Relaxed structures from a DFT study of F on O's site next to In on Sn's site in SnO (P4/nmm)

They can include metastable forms, forms that only their symmetry keeps from distorting, and reference structures, such as a clean host or a free molecule. Many lattices were held, and may come from another functional. Learned potentials proposed many of the starting structures, and made any amorphous part.

A supercell with the defect (1 F, 1 In, 59 O and 59 Sn atoms), relaxed in r2SCAN:
120
Lattice="-3.8079 -7.6159 9.8774 7.6159 3.8079 9.8774 -7.6159 11.4238 0" pbc="T T T"
Sn -2.849 4.742 1.153
Sn -0.936 -0.953 3.791
Sn -4.749 2.849 3.777
Sn -0.941 2.867 3.791
Sn -4.766 6.649 3.796
Sn -0.962 6.674 3.783
Sn -4.776 10.469 3.789
O -2.838 -0.945 4.934
O -0.935 0.96 4.935
O 2.842 0.96 4.928
O -2.838 2.857 4.938
O -4.762 4.744 4.949
O -0.951 4.774 4.934
O -6.669 6.637 4.948
O -2.868 6.657 4.944
O -4.778 8.549 4.937
O -8.557 8.557 4.937
O -0.971 8.568 4.949
O -2.881 10.461 4.938
O 0.952 -0.957 4.97
O -4.752 0.958 4.95
O 0.955 2.877 4.951
Sn -2.85 -2.857 6.086
Sn -2.839 0.953 6.093
Sn 0.959 0.96 6.104
Sn -6.676 4.737 6.078
Sn -2.85 4.757 6.097
Sn 0.957 4.782 6.093
Sn -6.666 8.554 6.104
Sn -2.873 8.566 6.098
Sn -2.866 12.374 6.106
In -1.055 14.274 8.5
Sn -4.769 -0.937 8.719
Sn -0.925 -0.929 8.715
Sn -8.497 2.846 8.697
Sn -4.731 2.854 8.721
Sn -0.934 2.864 8.729
Sn 2.862 2.869 8.731
Sn -4.772 6.648 8.729
Sn 2.879 6.648 8.709
Sn -8.572 6.678 8.718
Sn -0.97 6.668 8.718
Sn -4.77 10.478 8.714
Sn -0.971 10.461 8.733
O -2.849 -0.925 9.847
O -6.672 2.854 9.835
O 0.943 6.666 9.845
O -2.823 -4.689 9.909
O -4.76 -2.829 9.876
O -0.932 -2.823 9.866
O -6.686 -0.936 9.889
O 0.964 -0.944 9.895
O -8.625 0.972 9.864
O -4.767 0.96 9.891
O -0.931 0.961 9.886
O 2.85 0.954 9.856
O -2.845 2.852 9.881
O 0.962 2.876 9.89
O 4.725 2.86 9.884
O -8.64 4.719 9.865
O -4.767 4.743 9.896
O -0.955 4.767 9.877
O 2.86 4.787 9.884
O 6.737 4.808 9.901
O -6.7 6.631 9.885
O -2.872 6.657 9.881
O 4.787 6.652 9.86
O -4.787 8.543 9.866
O 2.883 8.532 9.874
O -0.97 8.563 9.897
O 0.986 10.396 9.882
O -2.888 10.461 9.864
O -0.909 12.294 9.921
F -10.466 2.833 10.003
Sn -2.845 -2.789 11.03
Sn 0.948 -2.85 11.036
Sn -6.683 0.947 11.03
Sn -2.843 0.958 11.033
Sn 0.977 0.96 11.04
Sn 4.785 0.972 11.013
Sn 4.812 4.737 11.016
Sn -6.687 4.752 11.03
Sn -2.851 4.76 11.041
Sn 0.963 4.774 11.028
Sn 0.959 8.512 11.03
Sn -2.878 8.568 11.032
Sn -2.881 -6.511 11.082
Sn 0.923 12.202 11.078
Sn -0.97 6.653 13.649
Sn -0.952 -4.747 13.673
Sn -0.938 -0.941 13.659
Sn 2.861 -0.948 13.653
Sn -4.776 2.85 13.665
Sn -0.951 2.854 13.653
Sn 2.866 2.865 13.657
Sn -4.767 6.653 13.676
Sn -0.961 10.459 13.666
O 0.943 -4.76 14.828
O -0.949 -2.84 14.816
O -2.856 -0.935 14.796
O 0.966 -0.941 14.814
O 4.761 -0.945 14.808
O -0.937 0.957 14.819
O 2.867 0.964 14.807
O -2.861 2.837 14.791
O 0.961 2.865 14.816
O -4.776 4.741 14.83
O -0.949 4.752 14.799
O -2.864 6.646 14.828
O 0.946 6.656 14.788
O -4.758 8.565 14.811
O -0.958 8.554 14.8
Sn 0.965 -2.851 15.98
Sn -2.854 0.956 15.963
Sn 0.966 0.956 15.968
Sn -2.868 4.747 15.983
Sn 0.945 4.76 15.952
Sn -2.869 8.552 15.982
Sn 2.867 -0.953 18.605
Sn -0.944 2.831 18.591
